First-principles data

formula; system; method; remark; Hirshfeld moment of Mn [μB]; net spin moment [μB]
Mn single atom on a free-standing 1H-TaS2 monolayer with a single O-for-S substitution in the top S layer; adsorbed from above; rev-vdW-DF2; the spin state depends on the k-mesh; 3.77; 4.3
one Mn atom on substrate-free graphene with a hexagonal six-atom vacancy whose 6 undercoordinated edge atoms are exchanged for N; where the adatom comes to rest; r2SCAN+rVV10; the spin state depends on the k-mesh; 4.73; 4.55